{"compound": "GaPd₁₂Hf₃", "space_group": "P4/mmm", "method": "DFT-r2SCAN", "4p orbital population per Ga atom (occupied states)": 1.9, "centroid of the occupied Ga 4p PDOS (EF = 0) [eV]": -3.94}
{"compound": "IrCsHF₆", "space_group": "P1", "method": "DFT-r2SCAN", "2p orbital population per F atom (occupied states)": 5.6, "centroid of the occupied F 2p PDOS (E_VBM = 0) [eV]": -4.75}